Computed values

| Crystal | Case | Functional | Remark | Adsorption energy before reaction (negative if bound) [eV] |
|---|---|---|---|---|
| hydroxylated α-cristobalite SiO<sub>2</sub>(101) with 4.9 single silanols per nm² | etch step F2(g) → F (near the surface, with no covalent bond to it) + F (on the site's own Si), with none of the surface's bonds parted, where F isn't free, but shares its unpaired electron with O, 2.1 Å away (the first reaction of F2 near the Si-O back bond of (*O)3SiF), surface area of 1.63 nm² per cell | HSE06-D3(BJ)//r2SCAN+rVV10 | not checked against measurements | -0.08 |